We ran r2SCAN+rVV10 on an MFM capacitor at V = 0 (film: Pca21 Hf0.5Zr0.5O2 (111), both electrodes: Ru (0001)) (6 cation planes thick, ordered alloy, hcp Ru strained to fit the film, abrupt single-domain model, polarization counted from cubic fluorite, with 1 O removed for each outermost cation at its top interface, polarized toward the top interface, planes counted from the interface that the polarization points away from) (remark: not checked against measurements) and found that its mean cation Bader charge in cation plane 1 is 2.56 e, its mean cation Bader charge in cation plane 2 is 2.67 e, its mean cation Bader charge in cation plane 3 is 2.67 e, its mean cation Bader charge in cation plane 4 is 2.67 e, its mean cation Bader charge in cation plane 5 is 2.66 e and its mean cation Bader charge in cation plane 6 is 2.01 e. When a ferroelectric orthorhombic (Pca2_1) HfO2 (001) film sandwiched between short-circuited LaO-terminated LaNiO3(001) electrodes (8 cation planes thick, cubic perovskite LaNiO3 strained to fit the film, abrupt single-domain model, polarization counted from cubic fluorite, planes counted from the interface that the polarization points away from) is calculated with r2SCAN+rVV10 (remark: not checked against measurements; the electrode is strained by up to 6.6%; an electrode reconstructed), the mean cation Bader charge in cation plane 1 is 2.62 e, the mean cation Bader charge in cation plane 2 is 2.66 e, the mean cation Bader charge in cation plane 3 is 2.66 e, the mean cation Bader charge in cation plane 4 is 2.66 e, the mean cation Bader charge in cation plane 5 is 2.66 e and the mean cation Bader charge in cation plane 6 is 2.66 e. When a short-circuited Ir(111)/wurtzite Zn0.67Mg0.33O(0001)/Ir(111) capacitor (8 cation monolayers, alloy ordered with zigzag chains of the minor cation, misfit taken up by straining the fcc Ir, atomically abrupt interfaces, no domain walls, numbering starts at the interface with negative polarization charge) is calculated with r2SCAN+rVV10 (remark: not checked against measurements), the mean cation Bader charge in cation plane 1 is 1.40 e, the mean cation Bader charge in cation plane 2 is 1.41 e, the mean cation Bader charge in cation plane 3 is 1.41 e, the mean cation Bader charge in cation plane 4 is 1.41 e, the mean cation Bader charge in cation plane 5 is 1.41 e and the mean cation Bader charge in cation plane 6 is 1.41 e. When a shorted capacitor of wurtzite AlN (0001) between RuO2-ended SrRuO3(001) electrodes (8 cation planes thick, cubic perovskite SrRuO3 strained to fit the film, single domain, planes counted from the interface that the polarization points away from) is calculated with r2SCAN+rVV10 (remark: not checked against measurements; an electrode reconstructed; an interface reacted), the mean cation Bader charge in cation plane 1 is 2.42 e, the mean cation Bader charge in cation plane 2 is 2.40 e, the mean cation Bader charge in cation plane 3 is 2.40 e, the mean cation Bader charge in cation plane 4 is 2.40 e, the mean cation Bader charge in cation plane 5 is 2.40 e and the mean cation Bader charge in cation plane 6 is 2.40 e.